Simulation summary

Within DFT (PBEsol), the (001) surface of TlTaSe3 [Pnma] (7.4 Å film) is found to have an E_vac − E_CBM of 4.79 eV.
Within DFT-LDA, K2CdGeSe2S2 [C2] (remark: doubtful: the result may owe much to the strain of another method's geometry) is found to have an electron effective mass m* of 0.24 mₑ.
Within PET-MAD-S 1.6 (machine-learned potential), Cl4 Cs2 F2 Ge1 [I4/mmm, #139] is found to have a C44 of 6.34 GPa, an isotropic Poisson ratio (VRH) of 0.279, a polycrystalline longitudinal sound velocity of 2.473 km s⁻¹, an aggregate shear-wave velocity VS of 1.370 km s⁻¹ and a θD from the mean sound velocity of 149.2 K.
A (11-20) slab of Pt-Ni-Cu compound PtNi2Cu3 [P-6m2, #187] (slab thickness = 5.2 Å) was studied in r2SCAN meta-GGA, where its DOS within ~0.2 eV of EF equals 0.663 states/eV per atom, its spin polarization near the Fermi level equals -49.24 % and its maximum atom-resolved spin moment equals 0.763 μB.